First-principles data

Task: estimate the r2SCAN+rVV10 result for AgSn3SbTe5 (space group Cm).
Answer: density 6.73 g/cm³, energy above competing phases 19 meV/atom and cohesive energy 3.09 eV/atom

Q: What does PBEsol+DMFT at 600 K with a fixed double counting, paramagnetic give for LuMn4Si2 (space group Cmmm) (double counting: fixed, kelvin: 600)?
A: The paramagnet's gap by DMFT is 0.0 eV, the paramagnet's largest lasting local moment along one axis by DMFT is 2.5 μB and the largest instantaneous local moment along one axis by DMFT is 3.00 μB.

Task: estimate the PBE result for Ca7Ge (space group Fm-3m).
Answer: formation energy -0.01 eV/atom

Q: What does r²SCAN give for Li2PdO2 (space group Immm)?
A: The bulk modulus is 102 GPa.

Q: What does r2SCAN, on the structure from r2SCAN give for Cu2GaBS4 (space group Pmn2_1)?
A: The electronic permittivity in r2SCAN is 7.36.

Q: What does r²SCAN give for NiPdSi (space group P-62m)?
A: The density is 8.60 g/cm³, the energy above competing phases is 41 meV/atom, the cohesive energy is 5.08 eV/atom and the states at Fermi level is 0.23 per eV per atom.

Q: What does r²SCAN give for SrZrO3 (space group Imma)?
A: The energy given off in reacting with ice is 0.08 eV per molecule.

Task: estimate the r2SCAN+rVV10 result for NiNbSe2 (space group Pmna).
Answer: density 6.64 g/cm³, cohesive energy 4.99 eV/atom and states at Fermi level 0.263 per eV per atom

Q: What does r²SCAN give for LiOsMoO6 (space group P-42_1m)?
A: The magnetic moment is 0.00 μB/atom.

Task: estimate the r²SCAN result for VCr2Si6 (space group C222).
Answer: shear modulus 171.2 GPa and Young's modulus 401 GPa

Task: estimate the PBE result for Rh2CoSb (space group I4/mmm).
Answer: volume 14.8 Å³/atom

Q: What does r²SCAN give for Re2Ni3Si (space group P63/mmc)?
A: The density is 13.79 g/cm³, the energy above competing phases is 60 meV/atom, the cohesive energy is 5.88 eV/atom and the states at Fermi level is 0.70 per eV per atom.

Q: What does r2SCAN+rVV10 give for RbPbCl3 (space group P4/mbm)?
A: The formation energy is -1.74 eV/atom.

Task: estimate the HSE06 result for KNaTi2O5 (space group Cmme).
Answer: computed band gap 4.77 eV

Task: estimate the r2SCANh result for Ag2BeSiS4 (space group I-4).
Answer: computed least direct gap 3.55 eV, density 4.14 g/cm³ and energy above competing phases -4 meV/atom

Q: What does r²SCAN give for GaThTaO6 (space group Cm)?
A: The density is 7.97 g/cm³, the energy above competing phases is 47 meV/atom and the cohesive energy is 6.90 eV/atom.

Task: estimate the HSE06 result for TlSrCl3 (space group Pnma).
Answer: computed band gap 5.22 eV

Task: estimate the r²SCAN result for WCoP (space group P-62m).
Answer: shear modulus 140 GPa and Young's modulus 361 GPa

Task: estimate the PBE result for Ta2Co (space group Pnma).
Answer: formation energy -0.08 eV/atom

Task: estimate the HSE06 result for CaBe4O5 (space group Cmc21).
Answer: computed band gap 7.12 eV

Q: What does r2SCAN+U give for Tl2MnPdF6 (space group P4/mmm)?
A: The volume is 15.6 Å³/atom.

Task: estimate the r²SCAN result for Th3NiIr2Ga3 (space group P-62m).
Answer: shear modulus 51 GPa and Young's modulus 135 GPa

Q: What does PBE give for AgAuP2O6 (space group C2)?
A: The computed least direct gap is 2.44 eV.

Task: estimate the r2SCAN+rVV10 result for RbRu2O4F3 (space group Cm).
Answer: volume 14.0 Å³/atom

Q: What does r²SCAN give for Ta4CN3 (space group P-6m2)?
A: The volume is 10.9 Å³/atom.

Task: estimate the r²SCAN result for ordered Sr1.5Ca1.5P2 (space group P3m1) (gap: HSE06, wavelength: 589, thickness: 500).
Answer: computed Kane energy of the transition across the least direct gap 0.25 eV

Task: estimate the r2SCAN+D4 result for C3O3N3Cl3 (space group Pbcn).
Answer: formation energy -0.30 eV/atom

Task: estimate the r²SCAN result for TiNi6Al (space group P4/mmm).
Answer: volume 11.2 Å³/atom

Q: What does r²SCAN give for Cs12Ag6F19 (space group P-1)?
A: The volume is 22.9 Å³/atom.

Task: estimate the r²SCAN result for Na4Ni3ScO8 (space group C2/m).
Answer: volume 10.2 Å³/atom

Q: What does r²SCAN give for KLiSi2 (space group C2/c)?
A: The magnetic moment is 0.00 μB/atom.

Task: estimate the PBE result for AuCu3-type LaSn3.
Answer: density 7.35 g/cm³, energy above competing phases -22 meV/atom, cohesive energy 4.01 eV/atom and states at Fermi level 0.76 per eV per atom